First-principles data

| Crystal | Case | Functional | Remark | Result |
|---|---|---|---|---|
| Si3N4 (amorphous, surface NH2: 4.3 nm⁻², surface NH: 4.3 nm⁻²) | etch step (*N)3Si(NH2) + HF(g) + NH3(g) → (*N)2SiF(NH2) + *NH + NH3(g) (HF breaking the Si-N back bond, with NH3 as the proton's relay), reaction site: Si, initial bonds to N: 1.73, 1.73, 1.79 and 1.79 Å, bond broken: 1.79 Å, cell area: 1.16 nm² | RPBE//r²SCAN+rVV10 | not checked against measurements; one patch of a glass that a learned potential made; one site of one small amorphous model; the surface is metastable, as it has a lower form | co-adsorption energy of both molecules before reaction (negative if bound) -0.68 eV |
| OH-terminated α-cristobalite SiO2(101) (4.9 single silanols/nm²) | etch step (*O)3Si(OH) + HF(g) + H2O(g) → (*O)3SiF + H2O(g) + H2O(g) (HF replacing OH, with H2O as the proton's relay), surface unit cell of 1.63 nm² | ωB97M-V//r²SCAN+rVV10 | not checked against measurements | co-adsorption energy of both molecules before reaction (negative if bound) -1.25 eV; reaction energy (from the separated reactants to the separated products) -0.22 eV; reaction energy (from the separated reactants to the separated products, at the best site found) -0.32 eV; reaction energy (from the separated reactants to the adsorbed products, before desorption) -1.38 eV; desorption energy of both gaseous products 1.16 eV |
| Ge(111), with one H on each top Ge atom | etch step (*Ge)SiBr3 + HF(g) + H2O(g) → *GeH + H2O(g) + SiBr3F(g) (HF breaking the last Si-Ge back bond, with H2O as the proton's relay), 1.25 nm² cell | r²SCAN+rVV10 | not checked against measurements | co-adsorption energy of both molecules before reaction (negative if bound) -0.84 eV; reaction energy (from the separated reactants to the separated products) -0.74 eV; reaction energy (from the separated reactants to the adsorbed products, before desorption) -1.19 eV; desorption energy of both gaseous products 0.45 eV |